Compound, Space group, System, Functional, Remark, Result
yttrium scandium indium phosphide YSc2InP, P4/mmm, -, r²SCAN+D3(BJ)-ATM, -, theoretical band gap 0.00 eV
Mg-Zr-Al compound MgZr2Al, P4/mmm, -, PET-OMAD-S (machine-learned potential), -, elastic constant C44 64.73 GPa; Poisson's ratio (Hill average) 0.310; longitudinal speed of sound in a polycrystal 5.173 km/s; transverse speed of sound in a polycrystal 2.715 km/s; elastic Debye temperature 331.8 K
hexagonal ZrO, P-62m, "+1.6% uniaxial strain along [1-100], other dimensions held", LDA, -, density of states within about 0.2 eV of the Fermi level 0.067 states/eV per atom
N2S3O2, C2/c, at 2 GPa, r²SCAN+D3(BJ), -, volume 15.1 Å³ per atom
In-Mn-Sn compound InMnSn, P4/nmm, -, HSE06, -, net magnetic moment 1.35 μB per atom
indium gallium nitride In5GaN6, P3m1, -, HSE06, -, theoretical smallest direct gap 0.875 eV
vanadium chromium boride VCrB2, Amm2, 5 GPa, r²SCAN, -, longest distance from V to its first shell of neighbours 2.261 Å; change in volume -1.593 %
ZnAl4P4S, R3m, -, r²SCAN+SOC, -, formation energy -0.80 eV per atom
Sr2TiO3F2, P4/nmm, -, SevenNet-l3i5 (machine-learned potential), without LO-TO splitting, highest zone-center phonon frequency 855 cm⁻¹
La-Ga compound La3Ga2, I4/mmm, lattice fixed to that of La3Cd2, PBEsol, -, density of states within about 0.2 eV of the Fermi level 1.288 states/eV per atom
Sr2CrSbO6, C2/m, -, HSE06, -, volume 12.2 Å³ per atom
vanadium selenide V2Se, P4/nmm, -, HSEsol, -, theoretical band gap 0.00 eV
Al5As2Sb3, I-4m2, "biaxially strained by +2% in the (001) plane, cell otherwise fixed", PET-OMAD-S+D3(BJ) (machine-learned potential), -, "energy relative to the unstrained cell 8.308 meV/atom; mean in-plane stress, positive in tension 2.479 GPa"
beryllium mercury zinc telluride BeHgZn2Te4, I-4, -, PET-OMat-S (machine-learned potential), -, shear modulus (Hill average) 22.09 GPa; Young's modulus (Hill average) 56.68 GPa; elastic constant C11 62.86 GPa; elastic constant C12 33.54 GPa; elastic constant C13 34.16 GPa; elastic constant C33 61.74 GPa
Al5N2PAs2, R3m, -, HSEsol, -, volume 16.7 Å³ per atom
Zn4SSe2Te, I-42m, -, BEEF-vdW, -, formation energy -0.68 eV per atom